{"compound": "V6Mn7", "space_group": "R-3m", "method": "r2SCAN meta-GGA", "number of 3d electrons per vanadium atom in filled states": 3.9, "E_F-referenced center of mass of the occupied V 3d partial DOS [eV]": -1.90, "number of 3d electrons per manganese atom in filled states": 5.9, "E_F-referenced center of mass of the occupied Mn 3d partial DOS [eV]": -2.43}
{"compound": "Gd5AgS8", "space_group": "I-4", "method": "r2SCAN meta-GGA", "mean Bader atomic volume of silver [Å^3]": 18.6, "mean Bader atomic volume of gadolinium [Å^3]": 16.2, "mean Bader atomic volume of sulfur [Å^3]": 24.7}
{"compound": "strontium pyroborate", "space_group": "Immm", "method": "r2SCAN meta-GGA", "m_e* along c [m₀]": 0.51, "effective mass of electrons along the crystallographic a axis [m₀]": 0.59, "electron effective mass along the b axis [m₀]": 0.67}
{"compound": "lead(IV) sulfide", "space_group": "Pnnm", "method": "r²SCAN+rVV10", "formation energy [eV/atom]": -0.34}
{"compound": "La2NiPd4Sb3", "space_group": "P-4m2", "method": "r2SCAN meta-GGA", "unsigned quadrupole coupling constant (QCC) of Ni [MHz]": 9.93, "highest nuclear quadrupole resonance frequency of nickel [MHz]": 4.96}
{"compound": "TiCuAuZn", "space_group": "F-43m", "method": "r2SCAN meta-GGA", "Cu–Au nearest-neighbor distance [angstrom]": 2.67, "Ti–Au nearest-neighbor distance [angstrom]": 2.67, "Ti–Zn nearest-neighbor distance [angstrom]": 2.67}
{"compound": "PtIrTe3", "space_group": "R-3m", "method": "r²SCAN+rVV10", "number of 5d electrons per platinum atom in filled states": 8.9, "E_F-referenced center of mass of the occupied Pt 5d partial DOS [eV]": -3.45, "number of 5d electrons per iridium atom in filled states": 8.1, "E_F-referenced center of mass of the occupied Ir 5d partial DOS [eV]": -2.71, "number of 5s electrons per tellurium atom in filled states": 1.9, "E_F-referenced center of mass of the occupied Te 5s partial DOS [eV]": -11.64}
{"compound": "K2MnBr4Cl2", "space_group": "C2/m", "method": "r²SCAN+U+rVV10", "number of 3p electrons per potassium atom in filled states": 6.0, "band center ε_3p − E_VBM of occupied K states [eV]": -12.15, "number of 3d electrons per manganese atom in filled states": 5.1, "band center ε_3d − E_VBM of occupied Mn states [eV]": -4.14, "number of 4p electrons per bromine atom in filled states": 5.4, "band center ε_4p − E_VBM of occupied Br states [eV]": -1.65}